DFT-r2SCAN gives Sr4Mn3ReSi4 (I-42m) a DOS within ~0.4 eV of E_F of 0.490 states/eV per atom, a spin polarisation in the vicinity of the Fermi level of 1.96 %, a G_H of 24.94 GPa, an isotropic Young's modulus in the Voigt–Reuss–Hill (VRH) scheme of 57.17 GPa, a largest on-site spin moment of 3.812 μB and a Hill-averaged Poisson ratio of 0.146. PET-OMat-S (machine-learned potential) gives a neutral vacant Zn site (Va_Zn) in In2ZnSc (Cmcm) (32-site supercell, all Δμ = 0 relative to the elemental phases) a defect formation enthalpy ΔH_f of 0.5 eV. DFT-r2SCAN gives Ta substituting for Nb (3-fold site) in LiBa5Nb4O15 (R-3m) (1 in 4) a DOS within ~0.4 eV of E_F of 0.150 states/eV per atom. HSEsol predicts that the (100) surface of Ti2VO4 (Fdd2) (4.7 Å film) has a largest on-site spin moment of 1.305 μB. DFT-PBEsol gives a Zn dopant on an In site (Zn_In) (site 2 of 4) in ordered In0.5Ga0.5N (Cm) (site fraction 1/8) a substitution energy E_sub of 1.1 eV. DFT-PBEsol predicts that Ba5Se3STe (Cm) has a calculated band-gap energy of 1.7 eV. DFT-HSE06 gives a Zn dopant on an Al site (Zn_Al) in Al2Ru3Nb (P4/mmm) (site fraction 1/8) (remark: doubtful) a substitution energy E_sub of 1.8 eV. HSEsol predicts that CdPt10SbSi2 (I4/mmm) has a V/N of 15 Å³ per atom. DFT-r2SCAN gives Ta2Cr2C3 (C2/m) a DOS within ~0.2 eV of E_F of 0.475 states/eV per atom. OFR2 gives PbGe2F6(010) (C2/m) (film thickness 13.9 Å) a calculated lowest direct bandgap of 3.478 eV. SOGGA predicts that Sn2SrBa3Te6 (P1) has a reciprocal of the direction-averaged inverse hole effective mass of 0.740 m₀. DFT-r2SCAN predicts that the (110) surface of CrNi4 (I4/m) (11.7 Å film) has a DOS within ~0.2 eV of E_F of 1.371 states/eV per atom.